compound  case  method  remark  Zn 2p XPS binding energy shift vs. the mean over Zn atoms in the defect-free film [eV]
amorphous indium-zinc oxide (1:5 In:Zn)  Zn atom (neighbours O at 1.98, 2.02, 2.04 and 2.25 Å; H at 1.85 Å; nearest metal In at 3.09 Å; 1.85 Å from the defect) at an O vacancy holding one H (charge -1; as H on metal; the missing O was bonded to 2 In and 1 Zn; nearest metals In at 1.7 Å, Zn at 1.8 Å, In at 2.6 Å, Zn at 2.8 Å and In at 3.0 Å)  LAK ΔSCF on r²SCAN geometries  not checked against measurements; a learned potential made the glass; it may ionize in a larger cell; metals trap two of the electrons, and in HSE06 such forms are almost never as stable as charge +1; without the cell's charged background, about 0.2 eV higher per unit of positive charge  -0.28